Calculated properties

Co5Ni4 (I4/mmm) by DFT (r2SCAN) => density 9.23 g/cm^3, decomposition energy ΔE_d (compound minus competing phases) 23 meV atom⁻¹, cohesive energy (E_coh) 4.67 eV per atom, DOS at E_F 0.86 per eV per atom
Cu2MgSiSe2S2 (Pmn21) by r2SCAN+rVV10 => density 4.17 g/cm^3, decomposition energy ΔE_d (compound minus competing phases) 33 meV atom⁻¹, cohesive energy (E_coh) 4.03 eV per atom
FeCo3B4 (Pm) by DFT (r2SCAN) => density 7.46 g/cm^3, decomposition energy ΔE_d (compound minus competing phases) 26 meV atom⁻¹, cohesive energy (E_coh) 5.68 eV per atom, DOS at E_F 0.28 per eV per atom
LiBa3Ti5Ta3O21 (Cmc2_1) by DFT-LDA => density 6.39 g/cm^3, decomposition energy ΔE_d (compound minus competing phases) -2 meV atom⁻¹
cubic Sc2O3 (Ia-3) by DFT (r2SCAN) => density 3.86 g/cm^3, decomposition energy ΔE_d (compound minus competing phases) -729 meV atom⁻¹, cohesive energy (E_coh) 7.16 eV per atom [experiment: density 3.86 g/cm³ (calculated theoretical (pore-free) density), cohesive energy 7.07 eV per atom (heats of formation)]
Pd3Tl2S2 (R-3m) by DFT (r2SCAN) => density 9.23 g/cm^3, decomposition energy ΔE_d (compound minus competing phases) -20 meV atom⁻¹, DOS at E_F 0.51 per eV per atom
MnTi2S6 (P-3m1) by r2SCAN+U => density 3.10 g/cm^3, decomposition energy ΔE_d (compound minus competing phases) 58 meV atom⁻¹
WC-type tantalum(III) nitride by DFT (r2SCAN) => density 15.01 g/cm^3, decomposition energy ΔE_d (compound minus competing phases) 20 meV atom⁻¹ [experiment: TaN (ε, hexagonal, P-62m): density 14.3 g/cm³]
SrCuF4 (I4/mcm) by r2SCAN+U => density 4.45 g/cm^3, decomposition energy ΔE_d (compound minus competing phases) -9 meV atom⁻¹
MoPd3 (R-3m) by DFT (r2SCAN) => density 11.51 g/cm^3, decomposition energy ΔE_d (compound minus competing phases) 54 meV atom⁻¹, cohesive energy (E_coh) 4.51 eV per atom, DOS at E_F 1.17 per eV per atom
chalcopyrite MgSiAs2 (I-42d) by DFT (r2SCAN) => density 3.60 g/cm^3, decomposition energy ΔE_d (compound minus competing phases) -21 meV atom⁻¹, cohesive energy (E_coh) 3.45 eV per atom
Ag2HgGeSe4 (I-42m) by r2SCAN+rVV10 => density 6.40 g/cm^3, decomposition energy ΔE_d (compound minus competing phases) 23 meV atom⁻¹, cohesive energy (E_coh) 2.96 eV per atom
NiV2Te2O10 (P-1) by r2SCAN+U => density 5.35 g/cm^3, decomposition energy ΔE_d (compound minus competing phases) -9 meV atom⁻¹
ZrVO4 (P2/c) by r2SCAN+U => density 5.48 g/cm^3, decomposition energy ΔE_d (compound minus competing phases) 5 meV atom⁻¹
HfFeAl5 (P4/mmm) by DFT (r2SCAN) => density 5.48 g/cm^3, decomposition energy ΔE_d (compound minus competing phases) 26 meV atom⁻¹, cohesive energy (E_coh) 4.48 eV per atom, DOS at E_F 0.42 per eV per atom
CdAl12O19 (P6_3/mmc) by r2SCAN+rVV10 => density 4.24 g/cm^3, decomposition energy ΔE_d (compound minus competing phases) 33 meV atom⁻¹, cohesive energy (E_coh) 6.34 eV per atom